Computed values

hybrid DFT (HSE06) gives interstitial Ir in beta-Si3N4 in P63/m (net spin 0 μB at charge -1 and 1 μB at charge -2) (remark: one charge is never the lowest (negative U); such barriers missed their lab check, and real ones can be far lower) a classical capture barrier from the configuration-coordinate curves (electron capture at charge -1) of 0.17 eV.
hybrid DFT (HSE06) gives the O_P–Zn_Ga complex in GaP (total magnetic moment 0 μB for q = 0 and 1 μB for q = -1) (remark: one charge is never the lowest (negative U); one vibration describes it poorly; such barriers missed their lab check, and real ones can be far lower) a classical capture barrier from the configuration-coordinate curves (electron capture at charge 0) of 0.14 eV.
DFT (r2SCAN) gives F_O in HfO2 in Pca21, No. 29 (O site with Hf coordination number 3 and average bond distance 2.10 Å, supercell moment 0 μB for charge +1, 1 μB for charge 0) (remark: one charge is never the lowest (negative U); from an extrapolated curve; such barriers missed their lab check, and real ones can be far lower) a classical capture barrier from the configuration-coordinate curves (electron capture at charge +1) of 0.12 eV and a Marcus capture barrier (electron capture at charge +1) of 0.16 eV.
DFT (r2SCAN) predicts that Mo_In in bixbyite In2O3 (In site type: 6 × O at mean 2.19 Å, spin polarization 1 μB at q = +2 and 2 μB at q = +1, metastable minimum used for q = +2) (remark: from an extrapolated curve; such barriers missed their lab check, and real ones can be far lower) has a classical capture barrier from the configuration-coordinate curves (electron capture at charge +2) of 0.14 eV and a Marcus capture barrier (electron capture at charge +2) of 0.14 eV.
DFT (r2SCAN) gives Rh_i in GaN (total magnetic moment 1 μB for q = +2 and 2 μB for q = +1) (remark: from an extrapolated curve; such barriers missed their lab check, and real ones can be far lower) a classical capture barrier from the configuration-coordinate curves (hole capture at charge +1) of 0.03 eV.
DFT (r2SCAN) predicts that interstitial N in α-quartz SiO2 in P3221 (net spin 1 μB at charge -2 and 0 μB at charge -3, in a metastable form at charge -2) (remark: one charge is never the lowest (negative U); an unsure charge correction; one vibration describes it poorly; such barriers missed their lab check, and real ones can be far lower) has a classical capture barrier from the configuration-coordinate curves (electron capture at charge -2) of 0.04 eV and a Marcus capture barrier (electron capture at charge -2) of 0.00 eV.
DFT (r2SCAN) gives W_Ga in beta-Ga2O3 (Ga site with O coordination number 6 and average bond distance 2.00 Å, supercell moment 0 μB for charge +3, 1 μB for charge +2) (remark: the host also self-traps holes; such barriers missed their lab check, and real ones can be far lower) a classical capture barrier from the configuration-coordinate curves (hole capture at charge +2) of 0.02 eV and a Marcus capture barrier (hole capture at charge +2) of 0.01 eV.
HISS predicts that the Zn_Si–H_i complex in Si (total magnetic moment 1 μB for q = 0 and 0 μB for q = -1) (remark: from an extrapolated curve; such barriers missed their lab check, and real ones can be far lower) has a classical capture barrier from the configuration-coordinate curves (electron capture at charge 0) of 0.73 eV and a classical capture barrier from the configuration-coordinate curves (hole capture at charge -1) of 0.14 eV.
DD-r2SCAN predicts that interstitial Co in α-Al2O3 in R-3c (net spin 2 μB at charge +1 and 1 μB at charge 0) (remark: one charge is never the lowest (negative U); from an extrapolated curve; such barriers missed their lab check, and real ones can be far lower) has a classical capture barrier from the configuration-coordinate curves (electron capture at charge +1) of 0.28 eV and a Marcus capture barrier (electron capture at charge +1) of 0.25 eV.
HISS gives Co_Zr in monoclinic ZrO2 in P21/c, No. 14 (total magnetic moment 5 μB for q = +2 and 4 μB for q = +1) (remark: the same atoms are lower as another defect; the spin is unsure; the host also self-traps holes; such barriers missed their lab check, and real ones can be far lower) a classical capture barrier from the configuration-coordinate curves (hole capture at charge +1) of 0.06 eV and a Marcus capture barrier (hole capture at charge +1) of 0.09 eV.
DD-r2SCAN predicts that the Si_Ga–Va_O complex in InGaZnO4 in P2/m, No. 10 (ordered-cation model, O site with local environment Ga×1, In×3, mean 2.15 Å, N↑ − N↓ equivalent to 0 μB at q = +3 and 1 μB at q = +2) (remark: one charge is never the lowest (negative U); the pair isn't bound at some charges; from an extrapolated curve; such barriers missed their lab check, and real ones can be far lower) has a classical capture barrier from the configuration-coordinate curves (electron capture at charge +3) of 0.00 eV, a Marcus capture barrier (electron capture at charge +3) of 0.01 eV and a Marcus capture barrier (hole capture at charge +2) of 1.46 eV.
DD-r2SCAN predicts that Ga_As in CuAu-I ordered In0.5Ga0.5As (total magnetic moment 0 μB for q = 0 and 1 μB for q = -1) (remark: from an extrapolated curve; such barriers missed their lab check, and real ones can be far lower) has a classical capture barrier from the configuration-coordinate curves (hole capture at charge -1) of 0.23 eV.
DD-r2SCAN gives the C_Ge–H_i complex in Ge (net magnetization 1 μB (q = 0), 0 μB (q = -1), metastable geometry for q = -1) (remark: such barriers missed their lab check, and real ones can be far lower) a classical capture barrier from the configuration-coordinate curves (electron capture at charge 0) of 0.00 eV, a Marcus capture barrier (electron capture at charge 0) of 0.00 eV and a Marcus capture barrier (hole capture at charge -1) of 0.12 eV.
DFT (r2SCAN) gives Ag_Zn in ZnO (total magnetic moment 1 μB for q = 0 and 0 μB for q = -1) (remark: such barriers missed their lab check, and real ones can be far lower) a classical capture barrier from the configuration-coordinate curves (electron capture at charge 0) of 0.01 eV.
DD-r2SCAN predicts that Os_Si in 4H-SiC (at the k site of the Si sublattice, magnetization 1 μB (charge state +1) and 0 μB (charge state 0), metastable geometry in charge state 0) (remark: from an extrapolated curve; such barriers missed their lab check, and real ones can be far lower) has a classical capture barrier from the configuration-coordinate curves (hole capture at charge 0) of 1.07 eV.
hybrid DFT (HSE06) gives Cu on Hf's site in HfZrO4 in Pc (net spin 3 μB at charge 0 and 2 μB at charge -1) (remark: the same atoms are lower as another defect; the spin is unsure; the host also self-traps holes; such barriers missed their lab check, and real ones can be far lower) a classical capture barrier from the configuration-coordinate curves (hole capture at charge -1) of 0.00 eV and a Marcus capture barrier (hole capture at charge -1) of 0.00 eV.